{"formula": "Ca5As3", "sg": "P63/mcm", "case": "Na substituting for Ca (14-fold site), 1 in 20", "xc": "GAM", "remark": "doubtful: it includes the strain energy of another functional's geometry", "substitution energy [eV]": 0.73}
{"formula": "Ti4Nb3Pd", "sg": "Pmmm", "xc": "vdW-DF2", "density of states within about 0.4 eV of the Fermi level [states/eV per atom]": 1.467}
{"formula": "NbIrCo4", "sg": "F-43m", "xc": "HSE06", "remark": "doubtful: the run may have ended in a false, metastable or unconverged electronic or spin state", "density of states within about 0.4 eV of the Fermi level [states/eV per atom]": 0.439, "spin polarisation near the Fermi level [%]": -65.52}
{"formula": "Hg2Zn8S2Te5Se3", "sg": "C2", "xc": "PET-MAD-S 1.6 (machine-learned potential)", "shear modulus (Hill average) [GPa]": 24.13, "Young's modulus (Hill average) [GPa]": 62.81, "highest zone-centre vibration of the computed cell [cm⁻¹]": 274.9, "energy of mixing from HgZn4SSe4 and HgZn4STe4 in the I-4m2 structure [meV/atom]": 12.73, "Poisson's ratio (Hill average)": 0.301, "longitudinal speed of sound in a polycrystal [km/s]": 3.784}
{"formula": "Hf2ZrIn3", "case": "(010)-oriented slab, thickness ≈ 13 Å, indexed as {110} in the underlying tetragonal cell", "xc": "r2SCAN", "work function [eV]": 3.98}
{"formula": "Bi2C3N6", "sg": "R-3c", "xc": "CAM-B3LYP", "calculated band gap [eV]": 5.50}
{"formula": "Rb3VCO8", "sg": "Cm", "case": "neutral oxygen vacancy (site 5 of 6), vs. pure elements, 26 atoms/cell", "xc": "HSE06", "defect formation energy [eV]": -0.11}
{"formula": "MgBeSnPbAs4", "sg": "I-4", "xc": "PBEsol", "elastic constant C44 [GPa]": 34.66, "highest zone-centre vibration of the computed cell [cm⁻¹]": 494.1, "energy of mixing from MgBeSn2As4 and MgBePb2As4 in the I-4 structure [meV/atom]": 5.263, "Poisson's ratio (Hill average)": 0.294, "longitudinal speed of sound in a polycrystal [km/s]": 4.098, "transverse speed of sound in a polycrystal [km/s]": 2.212}
{"formula": "ScInS3", "sg": "P21/m", "case": "atomically thin sheet, thickness of 2 layers", "xc": "rVV10", "calculated band gap [eV]": 1.61}
{"formula": "Au8Ag3", "sg": "C2/m", "case": "(100) slab, 13.2 Å thick layer", "xc": "HISS", "work function [eV]": 4.75}
{"formula": "Nb6MnAl", "sg": "Pm-3", "case": "neutral antisite aluminum on the niobium sublattice, cell size N_atoms = 32", "xc": "PBEsol", "density of states within about 0.4 eV of the Fermi level [states/eV per atom]": 0.831, "spin polarisation near the Fermi level [%]": -1.62, "net spin moment of the cell [μB]": 0.208}
{"formula": "KTlCl2", "sg": "R-3m", "case": "neutral potassium vacancy, cell size N_atoms = 28", "xc": "PBEsol", "net spin moment of the cell [μB]": 0.998, "largest spin moment on one atom [μB]": 0.071}
{"formula": "CeCo3B2", "sg": "P6/mmm", "xc": "r2SCAN+rVV10+SOC", "density of states within about 0.4 eV of the Fermi level [states/eV per atom]": 0.685}
{"formula": "RuFeIr4", "sg": "Pmmm", "case": "(110) slab, 4.4 Å thick layer", "xc": "LDA+SOC", "net moment [μB/atom]": 0.38}
{"formula": "RbAu2PSe4", "sg": "I222", "case": "(010) slab, 4.0 Å thick layer", "xc": "HSE06", "calculated band gap [eV]": 2.94}
{"formula": "rhombohedral Bi2Te3", "sg": "R-3m", "case": "antimony dopant on a tellurium site (3-fold site), 1/21 substitution", "xc": "r2SCAN+D3(BJ)", "lattice constant a [Å]": 4.392, "lattice constant c [Å]": 31.15, "mean distance from the doped site to its 3 nearest neighbours [Å]": 3.018, "change in volume per atom [%]": -1.509}